DFT results

* GaAl3P4 (space group #215), In_Al, ordered alloy: r2SCAN distance from the In atom to its nearest neighbour, P (charge 0) 2.50 Å, displacement of the In atom from the lattice site (charge 0) 0.00 Å